First-principles data

CdSb2Se4 (C2/m)
functional: r2SCAN+rVV10
cadmium 4d occupation number per atom: 10
barycentre of the filled part of the Cd 4d band referenced to the valence band edge E_v: -8.57 eV
antimony 5s occupation number per atom: 1.9
barycentre of the filled part of the Sb 5s band referenced to the valence band edge E_v: -8.54 eV
antimony 5p occupation number per atom: 2.5
selenium 4p occupation number per atom: 4.6

Yb4As2O (I4/mmm)
functional: r²SCAN
ytterbium 5d occupation number per atom: 1.4
occupied Yb 5d band centre relative to E_F: -4.60 eV
ytterbium 4f occupation number per atom: 13.8
occupied Yb 4f band centre relative to E_F: -0.36 eV
arsenic 4s occupation number per atom: 1.3
occupied As 4s band centre relative to E_F: -11.34 eV

Fe-Ni-Rh compound FeNi3Rh (P1)
functional: r²SCAN
iron 3d occupation number per atom: 6.6
occupied Fe 3d band centre relative to E_F: -3.45 eV
nickel 3d occupation number per atom: 8.8
occupied Ni 3d band centre relative to E_F: -2.26 eV
rhodium 4d occupation number per atom: 8.4
occupied Rh 4d band centre relative to E_F: -3.07 eV

Ta-Co-Rh-Ga compound TaCoRhGa (F-43m)
functional: r²SCAN
tantalum 5d occupation number per atom: 3.9
occupied Ta 5d band centre relative to E_F: -3.38 eV
cobalt 3d occupation number per atom: 7.8
occupied Co 3d band centre relative to E_F: -2.67 eV
rhodium 4d occupation number per atom: 8.2
occupied Rh 4d band centre relative to E_F: -3.74 eV